1. orthorhombic ZnCl₂(100), slab thickness = 12.8 Å: PBE0@PBE electron affinity 3.08 eV
2. GeTe, (11-20) film, about 8 Å thick: DFT-LDA electron affinity 4.31 eV
3. moganite (SiO₂), (001) face, slab thickness = 3.4 Å: r2SCAN meta-GGA electron affinity 3.13 eV [experimental value: SiO2 (amorphous): electron affinity 0.9 eV (300 K, approximate)]
4. 1T-HfSe2 (P-3m1), sheet, 1 layer: DFT-LDA electron affinity 5.24 eV
5. Ge₆Si(100) (C2/m), H-capped slab of thickness 16.3 Å: DFT-LDA electron affinity 3.69 eV
6. ordered PbS₀.₅Se₀.₅(110) (P4mm), slab thickness = 18.4 Å: DFT (PBEsol) electron affinity 3.67 eV
7. MgSn₅O₆ (Pmm2), 2D form, 2-layer stack: PBE+D3(BJ) (remark: doubtful) electron affinity 2.82 eV
8. ordered As₂S₁.₅Se₁.₅, 2D form: DFT (PBE) (remark: doubtful) electron affinity 4.35 eV